Within SevenNet-l3i5 (machine-learned potential), Nb12SeS3 (Fm-3) (remark: doubtful: the cell and its end members may not have kept one structure) is found to have an energy of mixing from Nb3S and Nb3Se in the Pm-3n structure of -0.278 meV/atom.
Within HSE06 hybrid DFT, cubic ordered Nb3Se0.5S0.5 (No. 200) (remark: doubtful: it includes the strain energy of another functional's geometry) is found to have an energy of mixing from Nb3S and Nb3Se in the Pm-3n structure of 6.887 meV/atom.